Simulation summary

EuPdH3 (Pm-3m) by DFT-r2SCAN => volume change upon hydrogen uptake relative to the hydrogen-free structure 16.2 %, mean binding energy E_b of the H atoms 0.54 eV, energy of the fully H-extracted structure relative to competing phases 50 meV atom⁻¹, magnitude of the volume expansion relative to the H-free host 16.22 %